a collision-limit estimate on ωB97M-V//PBE0-D3(BJ) predicts that the gas-phase reaction GeH2Br2 → GeH2Br + Br (remark: not checked against measurements) has a log10 of the upper limit to the high-pressure-limit rate constant (s⁻¹) at 200 °C of -18.6, a log10 of the upper limit to the high-pressure-limit rate constant (s⁻¹) at 300 °C of -12.4 and a log10 of the upper limit to the high-pressure-limit rate constant (s⁻¹) at 400 °C of -8.1.

RPBE//rev-vdW-DF2 predicts that the surface reaction HCl* + O* → OH* + Cl* on the Al-terminated Al₃Ta(110) surface (remark: not checked against measurements) has a reaction energy for separately adsorbed reactants and products of -1.30 eV.

In experiments on Si (Fd-3m), the defect level above the valence band is 0.4 eV (for W, donor, probably interstitial). HISS predicts that interstitial tungsten in silicon-I (net spin 1 μB at charge +1 and 0 μB at charge 0) (remark: this method missed its lab check) has a transition level ε(+1/0) measured from the VBM of 0.58 eV and a transition level ε(+1/0) measured down from the CBM of 0.84 eV.

DFT-PBEsol gives the band of the umbrella of CH3 bonded to O (mixed with the antisymmetric deformation of CH3 bonded to O; 3 modes per cell) at the reacting site after the step O-H* + Si(nPr)(OMe)3 → O-Si(nPr)(OMe)2* + MeOH on α-cristobalite SiO₂(101) surface with 4.9 single silanol groups per nm² (1.6 nm² cell) (remark: such values missed their lab check in r2SCAN+rVV10; the product may have lower forms) an intensity-weighted average harmonic wavenumber of 1412 cm-1.

optB88-vdW//rev-vdW-DF2 gives Ti(N(CH3)2)Cl adsorbed on Al-terminated γ-TiAl(110) (remark: the same calculation in rev-vdW-DF2 missed its lab check) an E_form (ref. Ti(s), CH₄(g), NH₃(g), HCl(g), H₂(g)) of -1.58 eV.

r2SCAN + Boltzmann transport with a constant mean free path gives Y₅S₇ in C2/m, monoclinic (r2SCAN structure, axes b < c < a) (remark: this method missed its lab check; a component's sign depends on the scattering that is assumed; so anisotropic that a polycrystal's value can lie far from the mean) an ordinary RH at 295 K (low-field limit, directional average, negative if electron-like) of -3.68 ×10⁻¹⁰ m³/C.

B3LYP-D4/C-PCM gives the first transition state in the aqueous cleavage of the Si-O bond of Si(OH)2-O in the ring Si(OH)2O(Si(OH)2O)3 (a cluster model of SiO2) by HF2⁻ (3 further explicit waters, etchant at 1 mol/L, associative path; at this point: Si-F forms and H transfer) a Si(central)–O(leaving) bond length of 1.625 Å, an abs(ν_imag) of 193 cm-1, a length of the partially formed Si-F bond of 2.255 Å and a ∠(forming bond, bond to LG) of 83 deg.

HSE06 at r2SCAN's lattice gives a zirconium–nitrogen defect pair (Zr_Hf–Nᵢ) in monoclinic hafnia (charge +3, C1 symmetry, local vibrational mode: the highest of 2) (remark: its lab check passed, but had no case like this; the structure may be metastable in r2SCAN) a harmonic mode frequency ω (96-site supercell, Brillouin zone sampled at one point) of 1078 cm-1.

DFT-r2SCAN gives a free-standing (111) nanofilm (thickness 3.11 nm) of iridium in Fm-3m, cubic (14 atomic layers, with 7.8 H atoms/nm² adsorbed in an ordered layer on the top face, 300 K, current along [1-21]) (remark: not checked against measurements) a G_ball/W of 61.1 G₀/nm, a ballistic electrical conductance divided by cross-section area of 1.52 ×10¹⁵ S/m², a Sharvin conductance per unit area relative to the bulk value of 0.765, a CRTA conductivity divided by the bulk value at identical τ of 0.606 and a fraction of the adsorbate-free film's ballistic conductance along the same lattice direction of 0.898.

DD-RSH-CAM predicts that Ti on Al's site in YAG (Y3Al5O12) in Ia-3d (on the 16a site with 6 O neighbours at a mean 1.92 Å) (remark: the carriers may be the host's own; a charge may not be stable; this method missed its lab check) has a lower end of the stable charge-state range of -1 e.

ωB97M-V//r2SCAN+rVV10 gives the reaction Ru(CO)3(dmbd·H)* + H2 → RuH(CO)3(dmbd·H)* + H* (with that H on an atom that held the fragment) on amorphous Ta2O5 with 4.7 OH per nm², carrying the product of O-H* + Ru(dmbd)(CO)3 → O-Ru(CO)3(dmbd·H)* (1.27 nm² cell) (remark: not checked against measurements; a product has no bond to the surface, and might desorb; one patch of a glass that a learned potential made; other bonds change too; the precursor's own reaction is doubtful; the slab has a lower form) a reaction energy to the adsorbed products, relative to the separated reactants of -0.19 eV.

ωB97M-V without VV10//ωB97X-D3(BJ) predicts that gaseous CrI2 (name: chromium diiodide) (remark: not checked against measurements) has an electronic contribution to the mean static polarizability of 16.3 Å3.

HSE06 on r2SCAN geometries predicts that As-doped 4H-SiC (P6₃mc, 1.0×10²¹ cm⁻³, 2.08% of Si sites substituted) (periodic array of neutral dopants, site beside 4 C (quasi-cubic), at the undoped r2SCAN lattice, site symmetry 3m, no spin-orbit coupling) (remark: this method missed its lab check; another form is close in energy, and other methods may prefer it) has an optical effective mass along the c axis (undoped host, rigid bands, same electron concentration) of 0.616 m₀ and an optical effective mass normal to c of the undoped host at the same electron density in the rigid-band approximation of 0.364 m₀.

r2SCAN+rVV10 gives monoclinic (P21/c) HfO2 with Al on 3.12% of the cation sites and Ta on 3.12% of the cation sites (stress-free, one quasi-random Hf30AlTaO64 cell) a direction-averaged clamped-strain static permittivity of 17.7, a smallest principal static relative permittivity, strain-clamped of 14.5, an ε2^S (static, ε1^S ≤ ε2^S ≤ ε3^S, principal values) of 18.4 and a highest principal static relative permittivity at constant strain of 20.0.

DFT-r2SCAN gives Ar trapped at a vacancy of Al in RuAl in Pm-3m (Ar next to 7 Al and 7 Ru, one Ru atom moved from its own site to a site of Al) a d_min(Ar-Al) of 2.57 Å, a d_min(Ar-Ru) of 2.76 Å and a distance from Ar to the nearest ideal Ru lattice site (vacant) of 0.32 Å.

scalar-relativistic MP2 predicts that an isolated pair of neutral P and Cr atoms (lowest electronic state found, head-on collision, by centre-of-mass energy) (remark: not checked against measurements) has a turning-point distance for a collision energy of 3000 eV of 0.2985 Å.